DFT results

Carbon at an interstitial site in antimonselite (Sb<sub>2</sub>Se<sub>3</sub>) was studied in HSE06, where its nearest-neighbour C–Se distance, charge state +4 equals 1.77 Å, its nearest-neighbour C–Se distance, charge state +2 equals 1.97 Å and its nearest-neighbour C–Se distance, charge state -2 equals 1.91 Å.